Q: What does DFT-r2SCAN give for the Ta4NbW(101) surface (P4/mmm) (slab thickness = 9.3 Å)?
A: The WF is 3.84 eV.

Task: estimate the DFT-r2SCAN result for the Pt2Ni8Ga(110) surface (C2/m) (slab thickness = 10.4 Å).
Answer: WF 4.77 eV

Task: estimate the DFT-PBEsol result for the HfTi2CrC4(010) surface (C2/m) (slab thickness = 4.6 Å).
Answer: WF 4.00 eV

Q: What does GAM give for the YCuAs2(100) surface (I4/mmm) (slab thickness = 3.9 Å)?
A: The WF is 3.94 eV.

Q: What does PBEsol+SOC give for the (100) surface of MnNi3 (I4/mmm) (3.5 Å film) (remark: not the ground state)?
A: The WF is 4.58 eV.

Q: What does DFT-HSE06 give for the (100) surface of Y4AsTe3 (I4/mmm) (9.0 Å film)?
A: The WF is 2.78 eV.

Q: What does DFT (LDA) give for the U2SbAsSe2(010) surface (P21/m) (slab thickness = 8.0 Å)?
A: The WF is 4.27 eV.

Q: What does DFT-PBEsol give for the o-ErMnO3(001) surface (slab thickness = 5.2 Å)?
A: The WF is 5.22 eV.

Q: What does DFT-r2SCAN give for the PuRh3(111) surface (Pm-3m) (slab thickness = 6.8 Å)?
A: The WF is 3.93 eV.

Q: What does DFT (LDA) give for the Sc4Ir2Rh(0001) surface (R-3m) (slab thickness = 21.9 Å)?
A: The WF is 3.06 eV.

Task: estimate the DFT-HSE06 result for the Ca2AlSi(010) surface (Amm2) (slab thickness = 19.9 Å).
Answer: WF 3.39 eV

Q: What does EV93 give for the Sc3Cu(010) surface (Pnma) (slab thickness = 13.0 Å)?
A: The WF is 2.86 eV.